Calculated properties

| Crystal | Space group | Case | Theory | Result |
|---|---|---|---|---|
| monoclinic SbNO | Cc | - | PBEsol | B0 19 GPa |
| CsMoSeO6 | P312 | on the lattice of CsMoTeO6 | HSE06 | electronic DOS in a window of about ±0.2 eV centered on the Fermi energy 0.124 states/eV per atom |
| monoclinic C6H6Se4 | P2_1 | P = 2 GPa | r2SCAN+D3(BJ) | calculated minimum vertical band gap 0.815 eV |
| Ta2SiSeTe | P3m1 | +2% uniaxial strain along [1-100] | OFR2 | calculated band-gap energy 0.00 eV |